Computed values

Crystal & Case & Theory & Remark & Q_Bader of Hf (ground state) [e] & Final-state partial charge on Hf from Bader analysis, including the charge of the core hole [e] \\
\hline
aminated monoclinic HfO2(001) slab with 3.8 NH2 and 3.8 OH per nm², both in bridge sites & surface Hf atom (bonded to 5 O and N, and to O of the adsorbate; 1.2 Å below the adsorbate-free surface's top heavy atom) beside adsorbed atomic O, 0.95 nm⁻² coverage & r2SCAN on r2SCAN+rVV10 geometries & the surface is metastable, as it has a lower form; at best metastable, as a reacted form is lower; a bond of the surface opens & 2.58 & 2.72 \\